1. Zr2Nb3Si4 (P21/c): r²SCAN Zr 4d projected DOS at the Fermi level (states/eV per Zr atom) 0.41, Nb 4d projected DOS at the Fermi level (states/eV per Nb atom) 0.53, Si 3p projected DOS at the Fermi level (states/eV per Si atom) 0.075
2. cobalt vanadium fluoride (CoV$_{2}$F$_{9}$) (C2, #5): r2SCAN+U Co 3d projected DOS at the Fermi level (states/eV per Co atom) 0.002, V 3d projected DOS at the Fermi level (states/eV per V atom) 0.75, F 2p projected DOS at the Fermi level (states/eV per F atom) 0.045
3. barium nickel selenide (BaNiSe$_{2}$) (P4/nmm, #129): r²SCAN Ba 5d projected DOS at the Fermi level (states/eV per Ba atom) 0.042, Ni 3d projected DOS at the Fermi level (states/eV per Ni atom) 0.49, Se 4p projected DOS at the Fermi level (states/eV per Se atom) 0.22
4. Ca$_{2}$Ir$_{2}$Cu intermetallic (Immm, #71): r²SCAN Ca 3d projected DOS at the Fermi level (states/eV per Ca atom) 0.15, Ir 5d projected DOS at the Fermi level (states/eV per Ir atom) 0.44, Cu 3d projected DOS at the Fermi level (states/eV per Cu atom) 0.063
5. Sr$_{3}$Cu$_{4}$Zn$_{7}$ intermetallic (C2/m, #12): r²SCAN Sr 4d projected DOS at the Fermi level (states/eV per Sr atom) 0.82, Cu 3d projected DOS at the Fermi level (states/eV per Cu atom) 0.095, Zn 3d projected DOS at the Fermi level (states/eV per Zn atom) 0.008
6. SrPtBi intermetallic (I4$_{1}$md, #109): r2SCAN+rVV10 Sr 4d projected DOS at the Fermi level (states/eV per Sr atom) 0.19, Pt 5d projected DOS at the Fermi level (states/eV per Pt atom) 0.28, Bi 6s projected DOS at the Fermi level (states/eV per Bi atom) 0.017, Bi 6p projected DOS at the Fermi level (states/eV per Bi atom) 0.47
7. V2Ga3Al4 (C2/m): r²SCAN V 3d projected DOS at the Fermi level (states/eV per V atom) 0.97, Ga 4s projected DOS at the Fermi level (states/eV per Ga atom) 0.027, Ga 4p projected DOS at the Fermi level (states/eV per Ga atom) 0.14, Al 3p projected DOS at the Fermi level (states/eV per Al atom) 0.11
8. La2MnC2 (lanthanum manganese carbide) (C2/m, No. 12): r²SCAN La 5d projected DOS at the Fermi level (states/eV per La atom) 0.35, La 4f projected DOS at the Fermi level (states/eV per La atom) 0.047, Mn 3d projected DOS at the Fermi level (states/eV per Mn atom) 0.59, C 2p projected DOS at the Fermi level (states/eV per C atom) 0.13